Simulation summary

formula	symmetry	case	theory	result
InGa5N6	P3m1, #156	+1% biaxial strain in the (0001) plane	r2SCAN+rVV10	electron band mass 0.15 m_e
NiCo2Si6	P-3m1, #164	at 2 GPa	DFT-PBEsol	relative change in volume ΔV/V0 -1.030 %
MoHfS4	Pm, #6	-1% biaxial strain in the (001) plane	PBE+D3(BJ)	maximum first-shell bond length around hafnium 2.559 Å; ε⊥ (normal to the (001) plane) 0.523 %
Sn3HfO8	P-4m2, #115	-	HSE06@PBE	computed Eg 2.51 eV